First-principles data

compound & space group & functional & remark & result \\
\hline
Zn3Au & Pmm2, no. 25 & PET-OMAD-S (machine-learned potential) & - & modulus of rigidity (Hill average) 29.37 GPa; Young's modulus E in the Hill approximation 80.93 GPa; isotropic Poisson ratio (VRH) 0.378; longitudinal sound velocity v_l (polycrystalline) 3.658 km/s; polycrystalline transverse sound velocity 1.620 km/s; θ_D from the mean sound velocity 222.8 K \\
Au4Ge & P4/nbm, no. 125 & PBEsol & doubtful: two programs disagree under PBEsol & refractive index n (λ = 193 nm) 1.383 \\